HSE06 hybrid DFT run on monoclinic In₃AsSb₂ (Cm), neutral As_Sb (next to 5 In and 1 Sb), 24-atom cell, chemical potentials of the pure elements (remark: doubtful: it includes the strain energy of another functional's geometry) finished: energy of formation = -0.10 eV
r2SCAN meta-GGA run on cubic Ir₂AuTe₄ (Fd3̄m), neutral V_Ir, 56-atom cell, chemical potentials of the pure elements finished: energy of formation = 2.02 eV
DFT (PBEsol) run on Ru3Rh (Imm2), (100) surface, 8.1 Å film finished: surface energy = 3.67 J/m2
HSEsol run on YRh3Cu2 (P6/mmm), neutral Y vacancy, 36-atom cell finished: average DOS within approximately ±0.4 eV of the Fermi level = 0.700 states/eV per atom